DFT results

With hybrid DFT (HSE06), we obtain for interstitial H near the interface of Al2O3 on Al0.25Ga0.75N(0001) (2.1 Å into the amorphous Al2O3 from interface 2, the N face, (000-1), of Al0.25Ga0.75N against Al2O3, bonded to 1 O at charge +1, bonded to 2 Al at charge -1) (remark: one site in one model; this method missed its lab check) an A_iso(1H) of the atom with the highest spin population, q = 0 of 1266.9 MHz.
With hybrid DFT (HSE06), we obtain for H interstitial near the a-Al2O3/β-Ga2O3(-201) interface (4.2 Å inside a-Al2O3 from interface 2, coordinated by 1 O (q = +1) or 2 Al (q = -1)) (remark: one site in one model; this method missed its lab check) an A_iso(1H) of the atom with the highest spin population, q = 0 of 1252.7 MHz.
With hybrid DFT (HSE06), we obtain for H_i near the a-HfO2/a-SiO2 interface (3.4 Å inside a-SiO2 from interface 1, coordinated by 1 O (q = +1) or 1 Si (q = -1)) (remark: one site in one model; this method missed its lab check) an A_iso(1H) of the atom with the highest spin population, q = 0 of 1285.1 MHz.
With hybrid DFT (HSE06), we obtain for interstitial H near the interface of Al2O3 on cation-terminated In0.5Ga0.5As(001) (4.4 Å into the amorphous Al2O3 from interface 1, the upper cation-terminated (001) face of In0.5Ga0.5As against Al2O3, bonded to 1 O at charge +1, bonded to 1 Al at charge -1) (remark: one site in one model; this method missed its lab check) an A_iso(1H) of the atom with the highest spin population, q = 0 of 1437.7 MHz.